compound & symmetry & functional & result \\
\hline
BaNb$_2$As$_2$ & I4/mmm & r²SCAN & occupation n_4p per As atom 4.0; barycentre of the filled part of the As 4p band referenced to the Fermi energy -3.13 eV \\
HoErNCl$_3$ & C2/m & r²SCAN+rVV10 shifted to the HSE06 gap & refractive index at 589 nm in a direction 25° from the a axis 2.01; real part of the refractive index for E ∥ b at 589 nm 2.05; 589 nm refractive index for polarization 55° off the c-axis 2.07 \\